CaMg₅N₂Bi₂ (space group I4/mmm) / DFT (LDA) / hole mass (harmonic mean over directions): 0.087 m_e / shear modulus (Hill average): 60.82 GPa / Young's modulus (Hill average): 145.6 GPa / highest zone-centre vibration of the computed cell: 464.0 cm⁻¹ / Poisson's ratio (Hill average): 0.197 / longitudinal speed of sound in a polycrystal: 5.251 km/s
Ba₃Mg₃SbAs₂H₃ (space group R3) / r²SCAN+D3(BJ) / hole mass (harmonic mean over directions): 0.612 m_e
Cd₄Zn₂Se₂Te₃S (space group P1) / DFT (r2SCAN) / hole mass (harmonic mean over directions): 0.289 m_e / highest zone-centre vibration of the computed cell: 278.5 cm⁻¹ / energy of mixing from Cd2ZnSeTe2 and Cd2ZnSeS2 in the Cmc21 structure: 10.36 meV/atom
BaAg₂TiF₈ (space group P2/m) / DFT (r2SCAN) (remark: doubtful) / hole mass (harmonic mean over directions): 5.958 m_e
SrGeAs₂O₈ (space group C2/m) / PBEsol+U (remark: doubtful) / hole mass (harmonic mean over directions): 2.048 m_e
Li2SiS3 (space group Cc) / DFT (r2SCAN) (remark: doubtful) / hole mass (harmonic mean over directions): 2.277 m_e
Zn3CdC4N8 (space group R-3m) / AM05 / hole mass (harmonic mean over directions): 0.769 m_e
TiSi2C3 (space group I-4m2) / DFT-PBEsol / hole mass (harmonic mean over directions): 0.710 m_e / shear modulus (Hill average): 81.54 GPa / Young's modulus (Hill average): 215.4 GPa / elastic constant C11: 406.9 GPa / elastic constant C12: 50.52 GPa
K4SiGeP4 (space group I222) / SCAN+rVV10 / hole mass (harmonic mean over directions): 1.032 m_e
LiAuSi₂ (space group P-6m2) / hybrid DFT (HSE06) (remark: doubtful: the gap is so narrow that the bands may be inverted) / hole mass (harmonic mean over directions): 0.526 m_e
LaInSe₂ (space group R-3m) / DFT-PBEsol / hole mass (harmonic mean over directions): 0.268 m_e / shear modulus (Hill average): 19.69 GPa / Young's modulus (Hill average): 50.46 GPa / elastic constant C11: 63.74 GPa / elastic constant C12: 20.59 GPa
Ca₄BiS₂I (space group I4/mmm) / DFT-PBEsol / hole mass (harmonic mean over directions): 0.345 m_e / shear modulus (Hill average): 27.28 GPa / Young's modulus (Hill average): 67.40 GPa / elastic constant C11: 102.0 GPa / elastic constant C12: 15.05 GPa
TiIrCdAl (space group F-43m) / TASK / hole mass (harmonic mean over directions): 0.665 m_e
Na₂H₂I₃Br (space group Fmm2) / BLYP (remark: doubtful) / hole mass (harmonic mean over directions): 0.727 m_e
ThSeF₂ (space group Pmmn) / DFT (LDA) / hole mass (harmonic mean over directions): 0.486 m_e
RbCsMgBr₃Cl (space group Imm2) / vdW-DF2 (remark: doubtful) / hole mass (harmonic mean over directions): 2.352 m_e
Na₄Li₂PSb (space group Amm2) / DFT-PBEsol / hole mass (harmonic mean over directions): 0.608 m_e / shear modulus (Hill average): 13.62 GPa / Young's modulus (Hill average): 34.11 GPa / Poisson's ratio (Hill average): 0.252 / longitudinal speed of sound in a polycrystal: 4.250 km/s
La₄TeSe₃At₄ (space group Cm) / DFT (LDA) / hole mass (harmonic mean over directions): 0.526 m_e
Cs₂SnCl₃Br (space group I4mm) / DFT (r2SCAN) / hole mass (harmonic mean over directions): 0.231 m_e
Zn₃Al₂Te₆ (space group R3) / DFT (r2SCAN) / hole mass (harmonic mean over directions): 0.639 m_e
BaSbO₃ (space group P-1) / vdW-DF2 (remark: doubtful) / hole mass (harmonic mean over directions): 0.718 m_e
Li₂AgSbS₄ (space group I-42m) / hybrid DFT (HSE06) (remark: doubtful) / hole mass (harmonic mean over directions): 1.889 m_e
Mg2BeHgZn2TeS5 (space group P1) / DFT-PBEsol (remark: doubtful) / hole mass (harmonic mean over directions): 0.836 m_e
Rb₂PdF₂Cl₂ (space group Pmm2) / DFT-PBEsol (remark: doubtful) / hole mass (harmonic mean over directions): 2.246 m_e